Simulation summary

According to r²SCANh, Al4P2AsSb [P3m1] has a calculated E_g^dir of 1.353 eV.
At the HSE06 hybrid DFT level, SrHfV2O8 [C2/m] (+0.75% uniaxial strain along [001]) shows a calculated E_g^dir of 4.716 eV.